Computed values

Calculations on an In atom (bonded to 5 O; to 6 O without the defect; 3.86 Å from the defect) at interstitial H (charge -1; as a hydroxyl; nearest metals Ga at 2.3 Å, Ga at 2.4 Å, Ga at 3.0 Å, Ga at 3.0 Å and Ga at 3.1 Å) in underdense amorphous InGaZnO<sub>4</sub> of density 5.53 g/cm³ with r2SCAN (remark: not checked against measurements; a learned potential made the glass; metals trap two of the electrons, and in HSE06 such forms are almost never as stable as charge +1; includes a lasting rearrangement of the glass; without the cell's charged background, about 0.2 eV higher per unit of positive charge; with the core hole its sign may differ) yield an initial-state In 1s binding-energy shift (relative to its element's mean in the defect-free film) of 0.53 eV and an initial-state In 1s binding-energy shift (relative to the same atom without the defect) of 0.39 eV.